Simulation summary

r2SCAN+rVV10 predicts that the reaction Si-CH3 + HF → Si-F + CH4 of one molecule with one Si-CH3 bond in organosilicate glass (SiCOH) with two methyl groups to three Si (modelled as Si27C18O45H54) (at one 1.83 Å bond picked for a low transition state, with the attacked Si bonded to 3 O and 1 C, and the leaving C to 3 H and 1 Si at angles of 110°, 111° and 113° to the bond, in the product) (remark: the glass is a bond-switching model) has a Bader charge of the attacked Si of 3.27 e and a Bader charge of the molecule's F of -0.85 e.